First-principles data

- CeCuSb<sub>2</sub> (P4/nmm): r2SCAN meta-GGA field gradient Vzz (Cu) -0.28 ×10²¹ V/m², field gradient's asymmetry (Cu) 0.12, quadrupole coupling size (Cu) 1.48 MHz, highest NQR line (Cu) 0.741 MHz
- Pb4HgSe5 (I4/mmm): r²SCAN+rVV10 electrons per atom (filled shells, Pb 6s) 1.9, band centre from the Fermi level (filled shells, Pb 6s) -7.52 eV, electrons per atom (filled shells, Pb 6p) 1.6, electrons per atom (filled shells, Hg 5d) 10, band centre from the Fermi level (filled shells, Hg 5d) -6.65 eV, electrons per atom (filled shells, Se 4p) 4.6
- PbNb(PO<sub>4</sub>)<sub>2</sub> (C2/m): HSE06 hybrid DFT calculated band gap 2.3 eV
- Pd<sub>2</sub>BiAs (R-3m): r2SCAN meta-GGA mean Bader basin volume (Pd) 18.2 Å³, mean Bader basin volume (Bi) 25.6 Å³, mean Bader basin volume (As) 17.5 Å³
- Ag<sub>3</sub>VF<sub>8</sub> (C222): r2SCAN meta-GGA calculated least direct gap slope with log volume 3.22 eV, log moment slope with log volume -2.97, hydrostatic bulk modulus 15.4 GPa
- Ag5GeTe6 (C2/m): r²SCAN+rVV10 volume 24 Å³/atom
- Mg<sub>3</sub>Ni<sub>4</sub>Al (P4/mmm): r2SCAN meta-GGA states at the Fermi level per eV per atom of its element (Ni 3d) 0.43, states at the Fermi level per eV per atom of its element (Al 3p) 0.30
- CuSnAs (P3m1): r2SCAN meta-GGA states at the Fermi level per eV per atom of its element (Cu 3d) 0.082, states at the Fermi level per eV per atom of its element (Sn 5s) 0.045, states at the Fermi level per eV per atom of its element (Sn 5p) 0.18, states at the Fermi level per eV per atom of its element (As 4s) 0.006, states at the Fermi level per eV per atom of its element (As 4p) 0.33
- Li<sub>2</sub>AgScI<sub>6</sub> (R3): r²SCAN+rVV10 nearest neighbours (Sc–I) 2.89 Å, nearest neighbours (Li–I) 2.96 Å, nearest neighbours (Ag–I) 2.98 Å
- La<sub>6</sub>Sn<sub>2</sub>Ge (Amm2): r2SCAN meta-GGA nearest neighbours (La–Ge) 3.10 Å, nearest neighbours (La–La) 3.12 Å, nearest neighbours (La–Sn) 3.28 Å
- LaMnO<sub>4</sub> (P2<sub>1</sub>/c): HSE06 hybrid DFT calculated least direct gap 2.95 eV
- BaSiO<sub>3</sub> (P-1): HSE06 hybrid DFT calculated band gap 5.9 eV